First-principles data

1. the gas-phase dissociative electron attachment e⁻ + GeCl2(NMe2) → GeCl2 + NMe2⁻: PBE0-D3(BJ)//ωB97X-D3(BJ) (remark: not checked against measurements) thermodynamic threshold (T = 0 K) 0.85 eV